Calculated properties

Ni on the Si site at the (112)[1-10] symmetric tilt grain boundary in C11b WSi2 (one solute atom per 0.82 nm²) was studied in r2SCAN (remark: not checked against measurements), where its effect of solute on work of separation, per solute atom, Rice-Wang (positive = cohesion-enhancing, negative = embrittling), ground-state solute site on either fracture surface equals 0.79 eV, its change in the Griffith work of interfacial separation due to the solute (most stable site on either fracture surface) equals 0.15 J/m2 and its FS segregation energy of the solute from a substitutional site in bulk WSi2, minimum-energy site on either fracture surface (negative = bound) equals -0.17 eV.
substitutional Co_Ti at the coincidence-site interface of C54-structure TiSi2(001) with 3C-SiC(111) terminated by Si (one solute atom per 0.59 nm², matched at 3:7 surface cells, rotated by 10.7°, SiC strained by 1.6% and 1%, with a the shortest axis and c the longest) was studied in r2SCAN (remark: this method missed its lab check; an idealized interface, with no sites tried inside the SiC), where its change in Griffith work of interfacial separation per solute atom (Rice-Wang, negative if embrittling), solute on the TiSi2 fracture surface equals -0.17 eV and its change in work of separation per unit area, solute on the TiSi2 fracture surface equals -0.05 J/m2.
Cl-on-Si substitution at the coincidence heterointerface of Pnma NiSi(010) and WC-prototype TaN(0001) with Ta termination (one solute atom per 1.42 nm², matched at 5:19 surface cells, rotated by 7.4°, TaN strained by 3.5% and -3%) was studied in PBEsol (remark: the same calculation in r2SCAN missed its lab check; an idealized interface, with no sites tried inside the TaN; the conductor would break within itself first), where its change in Griffith work of interfacial separation per solute atom (Rice-Wang, negative if embrittling), solute on the TaN fracture surface equals -4.09 eV.
Within RPBE, S at the Σ5 symmetric tilt grain boundary on the (210) plane with [001] tilt axis in fcc Au (one solute atom per 0.76 nm²) (remark: only its sign in r2SCAN was checked against measurements) is found to have an effect of solute on work of separation, per solute atom, Rice-Wang (positive = cohesion-enhancing, negative = embrittling), ground-state solute site on either fracture surface of -1.31 eV.
Within r2SCAN, Hf at the Σ17 (530)[001] symmetric tilt boundary in bcc Mo (one solute atom per 0.87 nm²) (remark: only its sign was checked against measurements) is found to have a change in Griffith work of interfacial separation per solute atom (Rice-Wang, negative if embrittling), solute kept at the site where cleavage finds it of -0.01 eV and a solute-induced change in work of separation, without solute migration to a more stable surface site of 0.00 J/m2.
Ag segregant at the N-terminated Ru(0001)/TiN(111) coincidence interface (one solute atom per 1.01 nm², matched at 16:13 surface cells, rotated by 13.9°, TiN strained by 0.3% and 0.3%) was studied in r2SCAN (remark: this method missed its lab check; an idealized interface, with no sites tried inside the TiN), where its change in Griffith work of interfacial separation per solute atom (Rice-Wang, negative if embrittling), solute on the TiN fracture surface equals -0.72 eV and its change in work of separation per unit area, solute on the TiN fracture surface equals -0.11 J/m2.
Within RPBE, interstitial F at the metastable form of the coincidence interface of C54 TiSi2(001) with N-terminated TiN(111) (one solute atom per 1.38 nm², matched at 7:19 surface cells, rotated by 4.2°, TiN strained by -3.1% and -3.6%, with a the shortest axis and c the longest) (remark: the same calculation in r2SCAN missed its lab check; an idealized interface, with no sites tried inside the TiN; the clean interface may be only metastable; the fracture surfaces are metastable; the host has moments that may be an artifact; the conductor would break within itself first) is found to have a change in Griffith work of interfacial separation per solute atom (Rice-Wang, negative if embrittling), solute on the TiN fracture surface of -1.09 eV.
Within RPBE, Ti substituting for Al at the coincidence interface of Al3Sc(111) with Ti-terminated TiN(111) (one solute atom per 0.87 nm², matched at 1:4 surface cells, rotated by 0°, TiN strained by -3.4% and -3.4%) (remark: the same calculation in r2SCAN missed its lab check; an idealized interface, with no sites tried inside the TiN; the conductor would break within itself first) is found to have a change in Griffith work of interfacial separation per solute atom (Rice-Wang, negative if embrittling), solute on the Al3Sc fracture surface of 0.07 eV.
Within r2SCAN, W replacing Co at the coincident-site interface formed by Si-terminated CoSi2(111) and Ru(0001) (one solute atom per 0.86 nm², matched at 7:13 surface cells, rotated by 5.2°, Ru strained by 2% and 2%) (remark: this method missed its lab check; an idealized interface, with no sites tried inside the Ru; the conductor would break within itself first) is found to have a change in Griffith work of interfacial separation per solute atom (Rice-Wang, negative if embrittling), solute on the CoSi2 fracture surface of 1.12 eV and a change in work of separation per unit area, solute on the CoSi2 fracture surface of 0.21 J/m2.
Al at the Ru(0001)/N-terminated WC-type TaN(0001) coincidence interface (one solute atom per 1.01 nm², matched at 16:13 surface cells, rotated by 13.9°, TaN strained by 2.2% and 2.2%) was studied in r2SCAN (remark: this method missed its lab check; an idealized interface, with no sites tried inside the TaN; the fracture surfaces are metastable), where its Rice-Wang change in work of separation per solute atom, solute on the Ru fracture surface (negative if embrittling) equals -0.07 eV and its segregation-induced change in ideal work of fracture per unit area, solute ending up on the Ru fracture surface equals -0.01 J/m2.
Within RPBE, Mn at the coincidence interface of Ir(111) with N-terminated WC-type TaN(0001) (one solute atom per 1.02 nm², matched at 16:13 surface cells, rotated by 13.9°, TaN strained by 2.7% and 2.7%) (remark: the same calculation in r2SCAN missed its lab check; an idealized interface, with no sites tried inside the TaN; the fracture surfaces are metastable) is found to have a change in Griffith work of interfacial separation per solute atom (Rice-Wang, negative if embrittling), solute on the TaN fracture surface of 0.39 eV.
Within PBEsol, W replacing Ir at the coincidence interface of IrAl(110) with O-terminated α-quartz SiO2(0001) (one solute atom per 1.27 nm², matched at 10:6 surface cells, rotated by 0°, SiO2 strained by 1.4% and -0.6%) (remark: the same calculation in r2SCAN missed its lab check; an idealized interface, with no sites tried inside the SiO2; the partner has distorted; the conductor would break within itself first; the fracture surfaces are metastable; the bare oxygen-rich face may have a lower form) is found to have a change in Griffith work of interfacial separation per solute atom (Rice-Wang, negative if embrittling), solute on the IrAl fracture surface of 1.03 eV.
Within rev-vdW-DF2, Ru at the coherent interface of Cu(111) with two sheets of h-BN (one solute atom per 0.66 nm², matched at 1:1 surface cells, rotated by 0°, BN strained by 0.7% and 0.7%) (remark: the same calculation in r2SCAN missed its lab check; an idealized interface, with no sites tried inside the BN) is found to have a Rice-Wang change in work of separation per solute atom, solute on the Cu fracture surface (negative if embrittling) of 0.02 eV.
Mn at the coincidence interface of Rh(111) with bcc Ta(110) (one solute atom per 0.75 nm², matched at 6:5 surface cells, rotated by 19.5°, Ta strained by -0.4% and -2.4%) was studied in PBEsol (remark: the same calculation in r2SCAN missed its lab check; an idealized interface, with no sites tried inside the Ta; the conductor would break within itself first), where its Rice-Wang change in work of separation per solute atom, solute on the Ta fracture surface (negative if embrittling) equals 1.29 eV.
Within r2SCAN, Ti at the coincidence interface of Ir(111) with Ti(0001) (one solute atom per 1.02 nm², matched at 16:13 surface cells, rotated by 13.9°, Ti strained by 2.7% and 2.7%) (remark: this method missed its lab check; an idealized interface, with no sites tried inside the Ti; the interface's composition is only metastable; the conductor would break within itself first) is found to have a Rice-Wang change in work of separation per solute atom, solute on the Ir fracture surface (negative if embrittling) of -0.50 eV and a segregation-induced change in ideal work of fracture per unit area, solute ending up on the Ir fracture surface of -0.08 J/m2.
W substituting for Si at the (131) twin boundary in C54 TiSi2 (one solute atom per 0.73 nm², with a the shortest axis and c the longest) was studied in r2SCAN (remark: not checked against measurements), where its effect of solute on work of separation, per solute atom, Rice-Wang (positive = cohesion-enhancing, negative = embrittling), ground-state solute site on either fracture surface equals 0.13 eV, its change in the Griffith work of interfacial separation due to the solute (most stable site on either fracture surface) equals 0.03 J/m2 and its FS segregation energy of the solute from a substitutional site in bulk TiSi2, minimum-energy site on either fracture surface (negative = bound) equals -0.79 eV.